A Hf atom (bonded to 6 O at 2.04 to 2.32 Å and 1 Pt at 3.44 Å; 3.3 Å into the amorphous HfO2 from the electrode's outer plane) in a stack of a-HfO2 with Pt(111) top and bottom electrodes was studied in r²SCAN ΔSCF (remark: atoms' shifts narrowly missed their lab check; one small model of the interface; the stack has a lower, rebuilt form; the oxide's binding energies are probably too high), where its Hf 4f binding energy relative to gas-phase HfF4 (solid referenced to the Fermi level, gas to the vacuum level) equals -9.21 eV.
A Hf atom (bonded to 5 O at 2.02 to 2.11 Å and 1 Ru at 2.82 Å; 2.7 Å into the amorphous HfO2 from the electrode's outer plane) in a stack of a-HfO2 with Ru(0001) top and bottom electrodes was studied in LAK ΔSCF on r²SCAN geometries (remark: atoms' shifts narrowly missed their lab check; one small model of the interface; the stack has a lower, rebuilt form; the oxide's binding energies are probably too high), where its Hf 4f binding energy relative to gas-phase HfF4 (solid referenced to the Fermi level, gas to the vacuum level) equals -9.34 eV.
Within PBEsol ΔSCF on r²SCAN geometries, a Hf atom (bonded to 7 O at 2.16 to 2.30 Å and 1 C at 2.25 Å; bonded to the added C; 3.1 Å into the monoclinic HfO2(010) from the electrode's outer plane) at C on O's site (2.2 Å into the monoclinic HfO2(010) from the electrode's outer plane) in a stack of TiN(001)/monoclinic HfO2(010)/TiN(001) capacitor with excess oxygen (3.7 atoms/nm²) (remark: atoms' shifts narrowly missed their lab check; one small model of the interface; the oxide's binding energies are probably too high) is found to have a Hf 4f binding energy relative to gas-phase HfF4 (solid referenced to the Fermi level, gas to the vacuum level) of -8.64 eV.
A Hf atom (bonded to 5 O at 1.99 to 2.19 Å and 1 Al at 3.22 Å; 2.4 Å into the amorphous HfO2 from the electrode's outer plane) in a stack of Ti3AlC(001)/a-HfO2/Ti3AlC(001) MIM structure was studied in PBEsol ΔSCF on r²SCAN geometries (remark: atoms' shifts narrowly missed their lab check; one small model of the interface; the stack's own moments are left out; a final state screened by an electron from the metal, up to 1 eV under the poorly screened one; the oxide's binding energies are probably too high), where its Hf 4f binding energy relative to gas-phase HfF4 (solid referenced to the Fermi level, gas to the vacuum level) equals -8.89 eV.